At the r2SCAN meta-GGA level, a (11-20) slab of LuAuGe [No. 186] (d_slab = 4.3 Å) shows an electronic density of states near the Fermi level (within about 0.2 eV) of 0.354 states/eV per atom.
At the DFT (PBEsol) level, V(Sb)^{0} (site 2 of 2) in ordered AlP0.25As0.25Sb0.5 [No. 1] (periodic cell with 32 atoms) shows an avg. 1NN radial relaxation around the defect (+ outward, − inward) of -0.274 Å and a maximum host-atom displacement of 0.893 Å.
At the DFT-LDA level, Au(Cu) in CuOsO3 [No. 167] (sublattice concentration 1/8) shows an electronic density of states near the Fermi level (within about 0.4 eV) of 0.697 states/eV per atom.
According to HSE06@PBE, a (110) slab of zinc-blende cadmium(II) telluride (d_slab = 7.0 Å) has an E_vac − E_VBM of 5.7 eV. Experiment gives the (110) surface of CdTe (F-43m) an ionisation energy of 5.78 eV ((110) face, photothreshold).
At the r2SCAN meta-GGA level, V(Mo)^{0} in MoB4 (molybdenum tetraboride) [No. 71] (B-rich limit, 40-atom supercell) shows a ΔEf of 4.2 eV.
According to PET-OMat-S (machine-learned potential), a neutral Te-on-Se antisite (site 3 of 5) in a sheet of Hf2ZrSe5Te (27-atom cell, from the pure elements) has a ΔEf of 0.8 eV.
At the GFN1-xTB (tight binding) level, Al substituting for Si (site 3 of 5) in Si5C2Ge3 [Cm] (1 in 15) shows an electronic density of states near the Fermi level (within about 0.4 eV) of 0.133 states/eV per atom.
According to PET-OMat-S+D3(BJ) (machine-learned potential), ordered TiNCl0.5Br0.5 [No. 160] has a lowest zone-centre optic mode frequency (negative when imaginary) of 91.55 cm-1.
At the PET-OMAD-S (machine-learned potential) level, a (010) slab of IrPtSi2 [No. 26] (d_slab = 12.0 Å) shows a specific surface energy of 2.4 J/m².
At the DFT (PBEsol) level, Bi substituting for Se (next to 2 Ta and 1 Zr) in a sheet of HfZrTaSe6 (1 in 18) (remark: doubtful) shows a substitutional energy of 2.0 eV.
At the HSE06@PBE level, a (110) slab of 3C-carborundum (15.4 Å layer with hydrogen surface passivation) shows a computed energy gap of 2.6 eV. In experiments on bulk SiC (3C, F-43m), the band gap is 2.2 eV (298 K).
According to r2SCAN meta-GGA, Pd5TlAs [No. 123] has an electronic density of states near the Fermi level (within about 0.4 eV) of 0.213 states/eV per atom.
According to HSE06@PBE, a (0001) film of Si3N4 (trisilicon tetranitride) (thickness ~7 Å, Sb replacing the outermost N atoms) has a computed energy gap of 2.3 eV.
At the PET-OMAD-S+D3(BJ) (machine-learned potential) level, WMo2S2Se4 [No. 8] shows a formation energy from the elements of -0.8 eV/atom.
According to HSE06@PBE, ordered In0.25Ga0.75Se0.75S0.25 [No. 156] has a computed largest energy gap near the Fermi level of 1.470 eV and a computed energy gap between occupied and unoccupied states of 1.470 eV.
According to DFT (PBEsol), Hf substituting for Nb (site 5 of 6) in TiNb3C2N2 [P3m1] (16.7% Hf) has an electronic density of states near the Fermi level (within about 0.4 eV) of 0.556 states/eV per atom.